First-principles data

subsurface interstitial O under the Rh(100) surface, the most weakly bound atom of an adsorbed layer of 5.2 O atoms/nm² (3 per cell), with the others left on the surface, most stable site 2.15 to 4.3 Å deep
functional: BEEF-vdW on rescaled rev-vdW-DF2 geometries
remark: the same calculation in rev-vdW-DF2 missed its lab check on pure metals; metastable, as a structure with another adatom moved lies lower
relative energy vs. surface O: 3.09 eV